DFT results

TmCoC in P4_2/mmc, no. 131; r2SCAN; electrons per atom (filled shells, Tm 5d) 2.1; electrons per atom (filled shells, Co 3d) 7.6; band centre from the Fermi level (filled shells, Co 3d) -2.56 eV; electrons per atom (filled shells, C 2p) 3.5; band centre from the Fermi level (filled shells, C 2p) -3.50 eV
C28H28P6 in P-1, no. 2; r2SCAN+rVV10; electrons per atom (filled shells, C 2p) 3.1; band centre from the valence band top (filled shells, C 2p) -5.14 eV; electrons per atom (filled shells, H 1s) 0.7; band centre from the valence band top (filled shells, H 1s) -5.71 eV; electrons per atom (filled shells, P 3p) 3.2; band centre from the valence band top (filled shells, P 3p) -2.85 eV
SrLaMnSbO6 in Pc, no. 7; r2SCAN+U; electrons per atom (filled shells, La 5d) 1.2; band centre from the valence band top (filled shells, La 5d) -3.75 eV; electrons per atom (filled shells, La 4f) 0.2; band centre from the valence band top (filled shells, La 4f) -2.90 eV; electrons per atom (filled shells, Mn 3d) 5.2; band centre from the valence band top (filled shells, Mn 3d) -2.38 eV
Zr6VRu5 in Immm, no. 71; r2SCAN; electrons per atom (filled shells, Zr 4d) 2.9; band centre from the Fermi level (filled shells, Zr 4d) -2.74 eV; electrons per atom (filled shells, V 3d) 3.8; band centre from the Fermi level (filled shells, V 3d) -1.86 eV; electrons per atom (filled shells, Ru 4d) 7.4; band centre from the Fermi level (filled shells, Ru 4d) -2.75 eV
RbSm2CuSe4 in Cmcm, no. 63; r2SCAN+rVV10; electrons per atom (filled shells, Rb 4p) 6.0; band centre from the valence band top (filled shells, Rb 4p) -10.77 eV; electrons per atom (filled shells, Sm 5d) 1.9; electrons per atom (filled shells, Cu 3d) 9.8; band centre from the valence band top (filled shells, Cu 3d) -1.79 eV; electrons per atom (filled shells, Se 4p) 4.8
Pt6Cu3Al in P21/m; r2SCAN; electrons per atom (filled shells, Pt 5d) 9.1; band centre from the Fermi level (filled shells, Pt 5d) -3.35 eV; electrons per atom (filled shells, Cu 3d) 9.7; band centre from the Fermi level (filled shells, Cu 3d) -2.32 eV; electrons per atom (filled shells, Al 3p) 2.2; band centre from the Fermi level (filled shells, Al 3p) -4.99 eV
V2CrRu in P4/mmm, no. 123; r2SCAN; electrons per atom (filled shells, V 3d) 3.8; band centre from the Fermi level (filled shells, V 3d) -2.36 eV; electrons per atom (filled shells, Cr 3d) 5.2; band centre from the Fermi level (filled shells, Cr 3d) -2.08 eV; electrons per atom (filled shells, Ru 4d) 7.3; band centre from the Fermi level (filled shells, Ru 4d) -3.44 eV
B3N3Cl6 in R3, no. 146; r2SCAN+rVV10; electrons per atom (filled shells, B 2p) 1.3; band centre from the valence band top (filled shells, B 2p) -4.85 eV; electrons per atom (filled shells, N 2p) 3.7; band centre from the valence band top (filled shells, N 2p) -5.20 eV; electrons per atom (filled shells, Cl 3p) 5.0; band centre from the valence band top (filled shells, Cl 3p) -2.73 eV
FeNi5As in P4/mmm, no. 123; r2SCAN; electrons per atom (filled shells, Fe 3d) 6.5; band centre from the Fermi level (filled shells, Fe 3d) -3.93 eV; electrons per atom (filled shells, Ni 3d) 8.9; band centre from the Fermi level (filled shells, Ni 3d) -2.26 eV; electrons per atom (filled shells, As 4s) 1.6; band centre from the Fermi level (filled shells, As 4s) -12.70 eV
Ba2Au4ZnSn3 in P-4m2, no. 115; r2SCAN; electrons per atom (filled shells, Ba 5p) 6.0; band centre from the Fermi level (filled shells, Ba 5p) -13.71 eV; electrons per atom (filled shells, Au 5d) 9.7; band centre from the Fermi level (filled shells, Au 5d) -4.83 eV; electrons per atom (filled shells, Zn 3d) 10; band centre from the Fermi level (filled shells, Zn 3d) -7.56 eV
Rb4Ce3US8 in R-3m, no. 166; r2SCAN+rVV10; electrons per atom (filled shells, Rb 4p) 6.0; band centre from the valence band top (filled shells, Rb 4p) -12.29 eV; electrons per atom (filled shells, Ce 5d) 1.7; electrons per atom (filled shells, Ce 4f) 1.2; band centre from the valence band top (filled shells, Ce 4f) -0.69 eV; electrons per atom (filled shells, U 6d) 1.9
SrAu5In in I-4m2; r2SCAN; electrons per atom (filled shells, Au 5d) 9.8; band centre from the Fermi level (filled shells, Au 5d) -4.51 eV; electrons per atom (filled shells, In 5s) 1.4; band centre from the Fermi level (filled shells, In 5s) -6.20 eV; electrons per atom (filled shells, In 5p) 2.5; band centre from the Fermi level (filled shells, In 5p) -3.88 eV
Ta5WMn4 in P4/mmm; r2SCAN; electrons per atom (filled shells, Ta 5d) 4.0; band centre from the Fermi level (filled shells, Ta 5d) -2.70 eV; electrons per atom (filled shells, W 5d) 5.0; band centre from the Fermi level (filled shells, W 5d) -2.41 eV; electrons per atom (filled shells, Mn 3d) 6.0; band centre from the Fermi level (filled shells, Mn 3d) -1.84 eV
Yb4Hf3O12 in P-1; r2SCAN; electrons per atom (filled shells, Yb 5d) 1.1; band centre from the valence band top (filled shells, Yb 5d) -3.33 eV; electrons per atom (filled shells, Yb 4f) 13.1; band centre from the valence band top (filled shells, Yb 4f) -1.34 eV; electrons per atom (filled shells, Hf 5d) 1.7; band centre from the valence band top (filled shells, Hf 5d) -3.67 eV
MnAu5 in P-62m; r2SCAN; electrons per atom (filled shells, Mn 3d) 5.4; band centre from the Fermi level (filled shells, Mn 3d) -3.64 eV; electrons per atom (filled shells, Au 5d) 9.8; band centre from the Fermi level (filled shells, Au 5d) -4.52 eV
PdAu2Te4 in Imma, no. 74; r2SCAN+rVV10; electrons per atom (filled shells, Pd 4d) 9.1; band centre from the Fermi level (filled shells, Pd 4d) -3.96 eV; electrons per atom (filled shells, Au 5d) 9.6; band centre from the Fermi level (filled shells, Au 5d) -4.66 eV; electrons per atom (filled shells, Te 5s) 1.9; band centre from the Fermi level (filled shells, Te 5s) -11.68 eV